PBE+D3(BJ) gives LiAlTe2 (space group Amm2) a lattice parameter a of 3.848 Å, a lattice constant b of 3.786 Å, a lattice parameter c of 13.82 Å, a theoretical density of 4.768 g/cm3 and an average nearest-neighbor distance ⟨d_NN⟩ of 2.710 Å.
DFT (PBE) predicts that SnIn3 (space group Cmmm, no. 65) ((010)-plane biaxial strain: -1.5%) has a longest In–X distance (X = first-shell neighbor) of 3.553 Å and an out-of-plane strain ε_⊥ for the (010) orientation of 1.575 %.
PBE+D3(BJ) predicts that WMo3S5Se3 (space group Cm) (+1.5% biaxial strain in the (100) plane) has a calculated minimum direct energy gap of 1.385 eV.
HSE06 hybrid DFT gives potassium niobate (KNbO3) (space group P4mm, no. 99) (under uniaxial strain of +2.4% in the [100] direction) a calculated energy band gap of 2.8 eV.
PBE+D3(BJ) gives Ti3Se2Te4 (space group P3m1, no. 156) (under uniaxial strain of +4.5% in the [11-20] direction) an avg. transverse strain ε_T of -1.061 %.
r2SCAN meta-GGA predicts that ZrHf2Sr3O9 (space group P4/mmm, no. 123) ((001)-plane biaxial strain: -1.5%) has an electron effective mass m* of 0.51 m_0.
PET-OMAD-S (machine-learned potential) predicts that AlSc2Y2N5 (space group R3m, no. 160) (remark: without LO-TO splitting) has a highest Γ-point phonon frequency of 648 1/cm.
DFT (PBE) gives a freestanding sheet of VZrSe3Te (remark: doubtful) a workfunction of 4.9 eV.
PBE0@PBE predicts that Ta2O5 (space group Cmmm) (started as Cmmm) has a calculated energy band gap of 4.6 eV. Experimentally, Ta2O5 (phase not stated) has a band gap of 3.9 eV.
DFT (PBEsol) predicts that AlInZnO4 (space group Imma, no. 74) ([010] axis strained by -4.5%, remaining dimensions unchanged) (remark: doubtful) has a direction-averaged hole mass m_h (harmonic mean) of 1.680 m_0.
PBE+U predicts that europium monoxide (EuO) (space group Fm-3m, no. 225) (under uniaxial strain of +1% in the [111] direction) has a net magnetization of 3.5 μ_B/atom. When unstrained EuO (rock salt, Fm-3m) is measured, the saturation moment per atom is 3.5 μB (low-temperature limit).
DFT (PBE) gives GaScO3 (space group R3c, no. 161) an atomic volume of 11 Å3/atom.